Calculated properties

LaAlSi (P-6m2) | MS1 | energy of formation -0.7 eV/atom